Simulation summary

a-In–Ga–Zn–O with cation ratio In:Ga:Zn = 3:1:1, O atom (bonded to 2 In, 1 Ga and 1 Zn; 2.64 Å from the defect) at an O vacancy holding one H (charge -1; as H on metal; the missing O was bonded to 2 In and 1 Zn; nearest metals In at 1.6 Å, In at 2.1 Å, In at 2.2 Å, Zn at 2.6 Å and Zn at 3.1 Å) by LAK on r2SCAN geometries (remark: such values missed their lab check; a learned potential made the glass; it may ionize in a larger cell; metals trap two of the electrons, and in HSE06 such forms are almost never as stable as charge +1) => NQCC C_Q for ¹⁷O -0.60 MHz
amorphous InGaZnO4 of low density (5.53 g/cm³), O atom (bonded to 1 In, 1 Ga and 2 Zn; 3.14 Å from the defect) at an O vacancy holding two H (charge +2; as one H on metal and a hydroxyl; the missing O was bonded to 4 In; nearest metals In at 2.3 Å, In at 2.3 Å, In at 2.3 Å, In at 2.6 Å and Ga at 3.6 Å) by LAK on r2SCAN geometries (remark: such values missed their lab check; a learned potential made the glass) => NQCC C_Q for ¹⁷O -3.02 MHz